DFT results

Task: estimate the ωB97M-V/SMD//B3LYP-D4 with 12 explicit outer waters and a learned potential's vibrations result for the aqueous conversion of [Ta(C3H7NO2)(OH)5] (octahedral, singlet, ligand bound by 1 carboxyl O, protonated at amine N) to [Ta(C3H6NO2)(OH)4] (octahedral, singlet, ligand bound by 1 amine N and 1 carboxyl O) (balanced by liquid water; ligand, in any protonation state: β-alaninate) (remark: not checked against measurements; unsure by about 10 kJ/mol).
Answer: standard free energy change ΔG° at 25 °C 22.0 kJ/mol

Q: What does LDA on r²SCAN+rVV10 geometries give for a shorted capacitor of polar (Pca21) Hf0.5Zr0.5O2 (001) between Ti-ended TiN(111) electrodes (8 cation planes thick, ordered alloy, rock-salt TiN strained to fit the film, abrupt single-domain model, polarization counted from cubic fluorite, with 1/2 O removed for each outermost cation at its top interface, polarized toward the top interface) (remark: not checked against measurements; the film became distorted at an interface; the reference film became distorted at an interface)?
A: The Φn(top interface) − Φn(stoichiometric top interface) is 0.08 eV.

Task: estimate the optB88-vdW//rev-vdW-DF2 result for the reaction WOBr* → WBr* + O* on W(110) (remark: the same calculation in rev-vdW-DF2 missed its lab check; further bonds break past the saddle).
Answer: reaction barrier measured from the adsorbed reactant 1.08 eV

Task: estimate the r2SCAN result for an O atom (bonded to 1 In, 2 Ga and 1 Zn; 3.60 Å from the defect) at an O vacancy holding one H (charge +1; as H on metal; the missing O was bonded to 2 In and 1 Ga; nearest metals In at 2.0 Å, In at 2.2 Å, Ga at 2.9 Å, In at 3.3 Å and In at 3.9 Å) in a-In–Ga–Zn–O with cation ratio In:Ga:Zn = 4:1:1 (remark: such values missed their lab check; a learned potential made the glass; includes a lasting rearrangement of the glass).
Answer: ¹⁷O quadrupole coupling C_Q (eQV_zz/h) 4.63 MHz and quadrupole asymmetry parameter η 0.36

Task: estimate the r2SCAN result for W migration by the interstitial mechanism in 3C-SiC (F-43m) (path: the lowest for long-range travel, charge +1) (remark: not checked against measurements).
Answer: minimum eigenvalue of ΔPij = Pij(saddle) − ⟨Pij(ground state)⟩, averaged over orientations, P being the elastic dipole tensor (positive for expansion) -6.4 eV, intermediate principal value of the saddle-point elastic dipole tensor relative to the orientation-averaged ground state (positive = expansive) -5.9 eV and maximum eigenvalue of the elastic dipole difference P_saddle − ⟨Pgs⟩, with ⟨ ⟩ the average over orientations (positive = expansive) 1.4 eV

Task: estimate the r²SCAN+rVV10 result for the reaction N-H* + InMe3 → N-InMe2* + CH4 (first ligand exchange) on α-cristobalite SiO2(101) with 4.9 NH2 per nm² (1.63 nm² cell) (remark: not checked against measurements; the surface is metastable, as it has a lower form).
Answer: reactant adsorption energy (negative if bound) -1.15 eV, ΔE_rxn (separated reactants → separated products) -1.25 eV, E_rxn at the preferred site among those considered (non-interacting reactants to non-interacting products) -1.42 eV, reaction energy from isolated reactants to adsorbed products (before desorption) -1.47 eV and gaseous product desorption energy 0.22 eV

Task: estimate the DD-RSH-CAM result for a Ba_{In} center in InP (remark: this method missed its lab check).
Answer: highest stable charge q 1 e and minimum stable charge state -1 e

Task: estimate the LAK on r²SCAN geometries result for a Zn atom (bonded to 4 O; 3.33 Å from the defect) at interstitial H (charge -1; as H on metal; nearest metals Zn at 1.7 Å, Zn at 1.7 Å, In at 2.6 Å, Ga at 3.3 Å and Zn at 3.3 Å) in InGaZnO4 with an amorphous structure (remark: such values missed their lab check; a learned potential made the glass; usually not the lowest form at this charge).
Answer: C_Q(⁶⁷Zn) 17.9 MHz

Q: What does ωB97M-V//ωB97X-D3(BJ) give for dissociative electron ionisation of an isolated WO2Br molecule giving neutral WO2, Br⁺ and 2 outgoing electrons (remark: not checked against measurements; spin-contaminated)?
A: The thermodynamic threshold energy at 0 K is 15.83 eV.

Task: estimate the a collision-limit estimate on CCSD(T)//PBE0-D3(BJ) result for the gas-phase reaction Mg(SiH3)2 → Mg(SiH3) + SiH3 (remark: not checked against measurements).
Answer: log₁₀ of the upper-bound high-pressure-limit rate coefficient in s⁻¹ at 200 °C -10.0, log₁₀ of the upper-bound high-pressure-limit rate coefficient in s⁻¹ at 300 °C -5.2 and log₁₀ of the upper-bound high-pressure-limit rate coefficient in s⁻¹ at 400 °C -1.9

Q: What does PBEsol give for polar orthorhombic (Pca21) Hf0.5Zr0.5O2 with Si on 6.25% of the cation sites (Hf15Zr15Si2O64 SQS supercell, one configuration, matched to the polar phase's (111) plane at -2% biaxial strain, own lowest-energy orientation) (remark: not checked against measurements)?
A: The smallest of the three pseudocubic lattice parameters is 4.969 Å, the intermediate axis length of the pseudocubic unit cell is 5.004 Å and the long-axis lattice parameter of the pseudocubic cell is 5.252 Å.

Task: estimate the ωB97M-V//ωB97X-D3(BJ) result for the gas-phase dissociation OEt⁺ (rearranged) → HCHO + CH3⁺ (parent molecule: ethoxyl radical) (remark: not checked against measurements).
Answer: dissociation energy D_0 4.06 eV